r2SCAN run on rhombohedral CdIn4O8Zn (space group No. 160), +1.6% biaxial strain parallel to (0001), zero out-of-plane strain finished: mean in-plane stress σ∥ (positive = tensile) = 5.449 GPa
r2SCAN run on monoclinic Cd2HfO4 (space group No. 12), biaxially strained by +0.75% in the (001) plane (remark: without LO-TO splitting) finished: highest phonon wavenumber at q = 0 (without LO–TO splitting) = 678 cm^-1